Computed values

Task: estimate the DFT (r2SCAN) result for a neutral La-site vacancy (VLa) (20-fold site) in LaPt₅Sb in P-1, triclinic (42 atoms per supercell).
Answer: electronic DOS in a window of about ±0.4 eV centered on the Fermi energy 0.595 states/eV per atom

Q: What does DFT (r2SCAN) give for niobium in P6₃/mmc, hexagonal?
A: The electronic DOS in a window of about ±0.4 eV centered on the Fermi energy is 0.798 states/eV per atom.